Zn4MnSe4Te in I-4, on the lattice of Cd4MnSe4Te | HSE06 | isotropic shear modulus μ (Hill approximation): 20.79 GPa | E_VRH: 48.49 GPa | elastic constant C11: 49.16 GPa | elastic constant C12: 10.44 GPa | elastic constant C13: 13.19 GPa | elastic constant C33: 46.12 GPa
BiAsO₄ in #141 | HSE06 | E_form: -1.34 eV per atom [expt.: BiAsO4 (phase not stated): formation enthalpy -795.21 kJ/mol (298.15 K)]
Ge2SbTe2Se in Pm | WC | density of electronic states g(E) within roughly 0.4 eV on either side of the Fermi level: 0.244 states/eV per atom
BAl₆P₆Sb in #160 | PET-OMAD-S (machine-learned potential) | mean atomic volume: 20.2 Å³ per atom
Cs₄TaSb₃N₈ in #81 | MACE-MPA-0 (machine-learned potential) | lowest optical phonon frequency at Γ (imaginary shown as negative): -25.64 cm-1
HfS in #194 | LDA | elastic constant C13: 120.7 GPa | elastic constant C33: 344.6 GPa | elastic constant C44: 192.2 GPa | ν_VRH: 0.251 | v_L (polycrystal): 5.473 km s⁻¹ | transverse acoustic velocity v_T in polycrystalline form: 3.156 km s⁻¹
B2 TaRu in Pm-3m, at 1.5 GPa | LAK | calculated band gap: 0.00 eV
YTi2BiO6 in I4mm | PET-OMat-S (machine-learned potential) | bulk modulus B: 88 GPa
AgCu₄PdSn₂ in #25 | PBEsol | mean atomic volume: 14.9 Å³ per atom
BeCN2 in I-42d, +1.5% biaxial strain in the (001) plane | HSE06 | electron band mass: 0.85 m_e
LuCuO₃ in #57, under +2.25% shear between [010] and [001] | HSE06 | optical absorption threshold at 10 per micron: 2.855 eV | reflectance at 589 nm: 22.23 % | index of refraction at 589 nm: 2.784 | absorption index k at 589 nm: 0.000 | index of refraction at 193 nm: 1.549 | absorption index k at 193 nm: 0.529
ZrFe₂Sn in #225, in the unit cell of ZrRu₂Sn | PBEsol | total magnetic moment per atom: 0.70 μB/atom
In₃BNAs₃ in #160 | SOGGA | density of electronic states g(E) within roughly 0.2 eV on either side of the Fermi level: 0.198 states/eV per atom
Bi₃GaS₃Te₃ in #6, +2.4% equibiaxial strain in (001) | evGW0@r2SCAN | optical absorption threshold at 10 per micron: 2.123 eV | reflectance at 589 nm: 42.05 % | index of refraction at 589 nm: 4.644 | absorption index k at 589 nm: 0.446 | index of refraction at 193 nm: 0.919 | absorption index k at 193 nm: 1.796
Li3MgRu4Zn4 in Cm | HSE06 | calculated band gap: 0.00 eV
Pd₃Ni₁₃ in #187, pressure: 5 GPa | PBEsol | mean atomic volume: 11.0 Å³ per atom